r2SCAN on r2SCAN+rVV10 geometries gives a C atom (in C4F6; bonded to 2 F and C) of reacted hexafluorobutadiene (inserted into a surface Ge-Si bond) on Si0.5Ge0.5(100), with OH on each dimer's Si and H on its Ge, on alternate sides of the row (coverage 0.82 per nm²) (remark: one random arrangement of the alloy; other products may be lower; less sure, as electrons probably drifted into a level that the hole pulls down) a Bader charge of C (with the core hole, counting its charge) of 0.26 e and an adsorbate's gain of Bader electrons with the core hole (which overstates the charge transfer) of 0.37. r2SCAN on r2SCAN+rVV10 geometries predicts that a C atom (in CH3; bonded to 3 H, and to Ti of the surface) of the adsorbed product of the step AlMe3 → AlMe2* + Me* on clean TiN(100) (coverage 0.86 × 10¹⁴ cm⁻²) (remark: the program warned about the relaxation's electronic state; the product may have lower forms) has a Bader charge of C (ground state) of -0.35 e, a Bader charge of C (with the core hole, counting its charge) of -1.21 e and an adsorbate's gain of Bader electrons with the core hole (which overstates the charge transfer) of 0.55. r2SCAN on r2SCAN+rVV10 geometries predicts that a C atom (bonded to 3 H and C; one of 3 alike) of intact adsorbed dicobalt hexacarbonyl tert-butylacetylene on bare Ru(0001) (coverage 0.63 per nm²) (remark: partly dissociated, with a bond stretched by over 18%; a charge-transfer final state, so the main line may lie higher) has a Bader charge of C (with the core hole, counting its charge) of -1.10 e and an adsorbate's gain of Bader electrons with the core hole (which overstates the charge transfer) of 0.69. r2SCAN on r2SCAN+rVV10 geometries gives a C atom (in C3H8N; bonded to 2 H, N and C) of reacted Zr(NEtMe)4 (split into C9H24N3Zr (on Mo and O) and C3H8N (on Mo)) on Mo(110), with half a layer of O in threefold hollows (2×1) (coverage 0.55 per nm²) (remark: other products may be lower) a Bader charge of C (ground state) of 0.35 e, a Bader charge of C (with the core hole, counting its charge) of -0.76 e and an adsorbate's gain of Bader electrons with the core hole (which overstates the charge transfer) of 0.50. r2SCAN on r2SCAN+rVV10 geometries predicts that a C atom (in C2H5; bonded to 3 H and C) of the adsorbed product of the step ZnEt2 → ZnEt* + Et* on bare w-ZnO(10-10) (coverage 0.75 × 10¹⁴ cm⁻²) (remark: the product may have lower forms) has a Bader charge of C (ground state) of 0.01 e, a Bader charge of C (with the core hole, counting its charge) of -1.11 e and an adsorbate's gain of Bader electrons with the core hole (which overstates the charge transfer) of 0.23. r2SCAN on r2SCAN+rVV10 geometries gives a C atom (in C9H15Pt; bonded to H, 2 C and Pt; one of 2 alike) of the adsorbed product of the step Pt(MeCp)Me3 → C9H15Pt* + H* (Pt(MeCp)Me3 dissociates at a C-H bond of the ring's methyl) on clean Pt(111) (coverage 0.94 × 10¹⁴ cm⁻²) (remark: the program warned about the relaxation's electronic state; the product may have lower forms) a Bader charge of C (ground state) of -0.14 e, a Bader charge of C (with the core hole, counting its charge) of -1.22 e and an adsorbate's gain of Bader electrons with the core hole (which overstates the charge transfer) of 0.74. r2SCAN on r2SCAN+rVV10 geometries predicts that a C atom (bonded to 2 H, N and C; C-N 1.50 Å, C-C 1.52 Å; one of 2 alike) of intact adsorbed Hf(NEtMe)4 on Si(100)-p(2×2) (clean, buckled dimers) (coverage 0.42 × 10¹⁴ cm⁻²) has a Bader charge of C (ground state) of 0.32 e, a Bader charge of C (with the core hole, counting its charge) of -0.78 e and an adsorbate's gain of Bader electrons with the core hole (which overstates the charge transfer) of 0.20. r2SCAN on r2SCAN+rVV10 geometries gives a C atom (bonded to H and 2 C; C-C 1.38 to 1.48 Å) of intact adsorbed Pt(MeCp)Me3 on Ge(100)-p(2×2) (clean, buckled dimers) (coverage 0.78 × 10¹⁴ cm⁻²) (remark: partly dissociated, with a bond stretched by over 18%; at best metastable, as a reacted form is lower; less sure, as electrons probably drifted into a level that the hole pulls down) a Bader charge of C (with the core hole, counting its charge) of -1.21 e and an adsorbate's gain of Bader electrons with the core hole (which overstates the charge transfer) of 0.38. r2SCAN on r2SCAN+rVV10 geometries gives a C atom (bonded to 3 H and Pt; one of 2 alike) of intact adsorbed Pt(MeCp)Me3 on clean Rh(111) (coverage 1.01 × 10¹⁴ cm⁻²) (remark: partly dissociated, with a bond stretched by over 18%) a Bader charge of C (ground state) of -0.09 e, a Bader charge of C (with the core hole, counting its charge) of -1.05 e, an adsorbate's gain of Bader electrons with the core hole (which overstates the charge transfer) of 0.89 and a range of the initial-state C 1s shifts over the like atoms (highest less lowest) of 0.10 eV. r2SCAN on r2SCAN+rVV10 geometries predicts that a C atom (in C5H5Ni; bonded to H and 2 C; one of 3 alike) of the adsorbed product of the step N-H* + NiCp2 → N-Ni(C5H5)* + CpH on (0001)-oriented β-Si3N4 with surface concentrations of 6.0 × 10¹⁴ NH2/cm² and 6.0 × 10¹⁴ NH/cm² (coverage 0.67 × 10¹⁴ cm⁻²) (remark: the product may have lower forms) has a Bader charge of C (ground state) of -0.14 e, a Bader charge of C (with the core hole, counting its charge) of -1.25 e, an adsorbate's gain of Bader electrons with the core hole (which overstates the charge transfer) of 0.25 and a range of the initial-state C 1s shifts over the like atoms (highest less lowest) of 0.23 eV. r2SCAN on r2SCAN+rVV10 geometries predicts that a C atom (in C4H10AlO; bonded to 3 H and Al) of the adsorbed product of the step O-H* + AlMe2(OiPr) → O-AlMe(OiPr)* + CH4 on amorphous SiO2 with 4.1 OH per nm² (coverage 0.69 per nm²) (remark: one small patch, and a learned potential made the glass; the surface is metastable, as it has a lower form; the product may have lower forms) has a Bader charge of C (ground state) of -0.76 e, a Bader charge of C (with the core hole, counting its charge) of -1.38 e and an adsorbate's gain of Bader electrons with the core hole (which overstates the charge transfer) of 0.08. r2SCAN on r2SCAN+rVV10 geometries predicts that a C atom (in C7H5CoO2; bonded to H, 2 C and Co; one of 5 alike) of reacted CoCp(CO)2 (turned into C7H7CoNO2 (with NH2 from the slab, on Hf)) on aminated (001) surface of monoclinic HfO2 with 3.8 bridging NH2 and 3.8 bridging OH groups per nm² (coverage 0.95 × 10¹⁴ cm⁻²) (remark: the surface is metastable, as it has a lower form; other products may be lower; less sure, as electrons probably drifted into a level that the hole pulls down) has a Bader charge of C (with the core hole, counting its charge) of -1.23 e and an adsorbate's gain of Bader electrons with the core hole (which overstates the charge transfer) of 0.15.